Task: estimate the rev-vdW-DF2 result for the band of the rock of SiH3 bonded to Si (2 modes per cell) at the reacting site after the step SiH4(g) → SiH3* + H* (at two neighbouring top atoms (bare Si and bare Si)) on otherwise H-saturated Si(111) surface (cell area 1.2 nm²) (remark: not checked against measurements; the product may have lower forms).
Answer: infrared intensity I⊥ (per cell, field perpendicular to the surface plane) 0.0 km/mol

Task: estimate the rev-vdW-DF2//r2SCAN+rVV10 result for tricarbonyl(2,3-dimethylbutadiene)ruthenium adsorbed on a full inhibitor layer of aniline (bound by aniline → C6H6N* + ½ H2; 1.9 per nm²) on bare Ru(0001) (1.57 nm² cell) (remark: not checked against measurements; it binds more strongly between the inhibitors).
Answer: E_ads of the molecule (negative = bound) -0.71 eV

Task: estimate the harmonic transition-state theory on rev-vdW-DF2 result for the reaction AlH(Cp)* → AlH* + (Cp)* on Al/Ir-terminated IrAl(110) (remark: this method missed its lab check on barriers; only an estimate, as no saddle converged).
Answer: log10 of the forward rate constant in s⁻¹ at 200 °C 5.6, log10 of the forward rate constant in s⁻¹ at 300 °C 7.0, log10 of the forward rate constant in s⁻¹ at 400 °C 8.0 and log10 of the reverse reaction rate per site in s⁻¹ at unit coverages and 300 °C 7.7

Task: estimate the one-shot HSE06 on r2SCAN+rVV10 orbitals and geometries result for an unsupported AlN(110) film (NaCl structure, Fm-3m, 9 cation layers) (nothing adsorbed on either face) (remark: this method missed its lab check; the k-mesh can miss a band edge).
Answer: IE from the bulk valence band edge (two-face mean) 6.05 eV

Task: estimate the RPBE//rev-vdW-DF2 result for SiH2Br2(ads) → SiHBr2(ads) + H(ads) on C54-TiSi2(131) (Si/Ti termination, a < b < c) (remark: an adsorbate has partly split; the barrier may be too low, as DFT didn't follow the whole path; it probably has a faster way to split).
Answer: intrinsic activation energy of the surface step, from the adsorbed reactant 0.39 eV

Q: What does r2SCAN+rVV10 give for the reaction O-H* + Ru(EtCp)(dmpd) → O-Ru(EtCp)* + Hdmpd (Ru(EtCp)(dmpd) = (2,4-dimethylpentadienyl)(ethylcyclopentadienyl)ruthenium) at a full inhibitor layer of bis(dimethylamino)dimethylsilane (bound by SiMe2(NMe2)2 + H* → SiC4H12N* + C2H7N; 2.1 per nm²) on amorphous SiO2 with 4.1 OH per nm² (1.45 nm² cell) (remark: one patch of a glass that a learned potential made; the slab has a lower form)?
A: The transition-state Bader charge of the reacting O atom is -1.53 e, the transition-state Bader charge of the reacting H atom is 0.28 e, the transition-state Bader charge of the reacting Ru atom is 0.79 e and the transition-state Bader charge of the reacting C atom is -0.17 e.

Q: What does harmonic free energies on optB88-vdW//rev-vdW-DF2 give for N-covered CoSi2(110) surface with Co/Si termination (atomic N adlayer) (surface cell area 1.21 nm²) (remark: not checked against measurements; rough, and ignores reactions; a lower bound, as no denser layer was counted)?
A: The thermodynamic equilibrium coverage (T = 200 °C, p = 10 Pa N2) is 4.9 per nm².

Task: estimate the r2SCAN+rVV10 result for a C atom (bonded to 3 H and C) of intact adsorbed SiMe3(OEt) on amorphous Al2O3 with 7.2 OH per nm² (coverage 0.90 per nm²) (remark: one small patch, and a learned potential made the glass; the surface is metastable, as it has a lower form).
Answer: internuclear distance of the carbon-hydrogen bond 1.09 Å, r(C-C) 1.51 Å and z coordinate relative to the highest non-hydrogen atom of the slab without adsorbate 0.4 Å

Q: What does r2SCAN+rVV10 give for Be-substituted rocksalt MgO (4 Be_Mg per 16-f.u. cell) (single quasi-random structure, (001) layer under 0% equibiaxial strain, sp. gr. P1) (remark: not checked against measurements)?
A: The strain energy E_strain relative to the zero-stress cell is 0.0 meV per formula unit and the average biaxial stress (+ tensile, − compressive) is 0.0 GPa.

Task: estimate the scalar-relativistic ωB97M-V result for an isolated system of one neutral rubidium atom and one neutral xenon atom (lowest state found, referenced to the free atoms) (remark: not checked against measurements).
Answer: potential energy of interaction with the atoms 0.7 Å apart 1008.2 eV, potential energy of interaction with the atoms 0.8 Å apart 617.3 eV, potential energy of interaction with the atoms 0.9 Å apart 397.2 eV, potential energy of interaction with the atoms 1 Å apart 268.5 eV, potential energy of interaction with the atoms 1.1 Å apart 187.9 eV and potential energy of interaction with the atoms 1.2 Å apart 133.9 eV

Q: What does LAK on r2SCAN geometries give for an O atom (bonded to 2 Ga and 1 Zn; 2.96 Å from the defect) at an O vacancy (charge 0; the missing O was bonded to 1 In, 1 Ga and 1 Zn; nearest metals In at 1.6 Å, Ga at 1.7 Å, Zn at 2.2 Å, Zn at 3.0 Å and Ga at 3.6 Å) in InGaZnO4 in the amorphous phase (remark: such values missed their lab check; a learned potential made the glass)?
A: The ¹⁷O C_Q is 4.25 MHz.

Task: estimate the scalar-relativistic LDA result for an isolated system of one neutral cobalt atom and one neutral platinum atom (head-on impact, CM-frame energies, lowest electronic state obtained) (remark: not checked against measurements).
Answer: closest-approach distance at 300 eV 0.860 Å, closest-approach distance at 1000 eV 0.650 Å and closest-approach distance at 3000 eV 0.4751 Å

Q: What does LC-ωPBE-D3(BJ)/SMD//B3LYP-D4 give for the aqueous cleavage of the Si-O bond of Si(OSi(OH)3)(OH)2-OSi(OH)3 (a cluster model of SiO2) by HF2⁻ (explicit solvation by 3 further H2O, 1 mol dm⁻³ etchant, by an associative mechanism) (remark: this method missed its lab check)?
A: The Gibbs free energy of activation ΔG‡ at 25 °C for the greatest climb from the reactants or any previously reached minimum is 45.9 kJ mol⁻¹ and the log10(k_Eyring/s⁻¹) per bond at 25 °C with 1 mol/L etchant is 4.7.

Q: What does ωB97M-V//ωB97X-D3(BJ) give for the gas-phase dissociation CF3CH=CF2⁺ → CF2CHCF2⁺ + F (parent molecule: 1,1,3,3,3-pentafluoropropene) (remark: not checked against measurements)?
A: The D(0 K) is 1.81 eV.

Task: estimate the ωB97M-V//ωB97X-D3(BJ) result for gaseous ZrCp (name: (cyclopentadienyl)zirconium) (remark: spin-contaminated).
Answer: Zr 5s weight in the excess-electron MO of the relaxed anion 74 %, share of the attached electron's orbital in the relaxed anion not accounted for by the isolated atoms' occupied shells 24 % and rms radius of the added electron's orbital at the anion equilibrium geometry 2.9 Å

Task: estimate the r2SCAN result for an H atom (neighbours Zn at 1.71 Å (which has 3 O), Zn at 1.71 Å (3 O); nearest O at 2.83 and 2.86 Å) at an O vacancy holding two H (charge +2; as one H on metal and a hydroxyl; the missing O was bonded to 1 Ga and 3 Zn; nearest metals Zn at 1.8 Å, Zn at 1.9 Å, Zn at 2.1 Å, Ga at 2.4 Å and In at 3.4 Å) in a-InGaZnO (In:Ga:Zn = 1:2:1) (remark: such values missed their lab check, which had only other elements; a learned potential made the glass).
Answer: ²H quadrupolar coupling constant (C_Q) 0.046 MHz and asymmetry parameter η of the electric field gradient tensor 0.75

Task: estimate the ωB97M-V//r2SCAN+rVV10 result for the reaction Y* + MoF6(g) → [1 Mo in Y's place, with 3 F adsorbed]* + YF3(g) at a top Y atom (originally bonded to 5 O) on bare bixbyite Y2O3(111) surface (1.94 nm² surface cell) (remark: not checked against measurements).
Answer: ΔE_conv -5.75 eV

Task: estimate the r2SCAN-D4//ωB97X-D3(BJ) result for the gas-phase dissociative ionization e⁻ + GaMe2(OCH2CF3) → GaMe(OCH2CF3) + CH3⁺ + 2 e⁻ (remark: not checked against measurements).
Answer: thermochemical reaction threshold ΔE(0 K) 13.12 eV

Q: What does r2SCAN+rVV10//rev-vdW-DF2 give for gaseous MnC5O5 in the saturated vapor over solid Mn2(CO)10 (2 formula units per primitive cell of the C2/c molecular crystal) (remark: the same calculation in rev-vdW-DF2 missed its lab check on differences between like compounds; melting and decomposition are ignored)?
A: The yi at T_sat(1 Torr) is 1.6e-06.

Task: estimate the PW6B95-D3(BJ)//ωB97X-D3(BJ) result for the gas-phase ligand exchange Ir(MeCp)(chd) + Al(CH3)3 → Ir(CH3)(chd) + Al(MeCp)(CH3)2 (chd: 1,3-cyclohexadiene) (remark: not checked against measurements).
Answer: ΔH_rxn at 298 K 170.4 kJ mol⁻¹

Task: estimate the B2GP-PLYP-D3(BJ)//ωB97X-D3(BJ) result for the gas-phase dissociation SnMe3(dmp) → SnMe2(dmp) + CH3 (dmp: 3-dimethylaminopropyl) (remark: not checked against measurements).
Answer: bond dissociation energy (BDE) at 0 K 2.85 eV

Q: What does PBEsol on r2SCAN+rVV10 geometries give for perovskite-phase SrTiO3 ((001) film clamped to the lattice of SrNbO3, space group Ima2, pseudocubic axes a ≤ b) (remark: this method missed its lab check)?
A: The electronic contribution to the permittivity along a is 5.43, the ε∞ (E ∥ b) is 5.43 and the electronic (ion-clamped) permittivity along c is 5.93.

Q: What does PBEsol on r2SCAN geometries give for dissolved Ru in Mo2C (Pbcn) (rich limits set by the pure elements or spontaneous vacancies, ignoring other compounds) (remark: not checked against measurements; a lower, disordered structure isn't counted; this route is in doubt)?
A: The equilibrium Ea for interstitial diffusion from the ground-state site, Mo-rich is 5.22 eV and the equilibrium Ea for interstitial diffusion from the ground-state site, C-rich is 5.53 eV.

Q: What does r2SCAN on r2SCAN+rVV10 geometries give for a Cl atom (in ClOS; bonded to S) of reacted SOCl2 (split into ClOS (on Si) and Cl (on Ge)) on Si0.5Ge0.5(100)-(2×1):H with one H per dimer atom (at a coverage of 0.82/nm²) (remark: one random arrangement of the alloy; other products may be lower)?
A: The Bader effective charge of chlorine in the ground state is -0.29 e.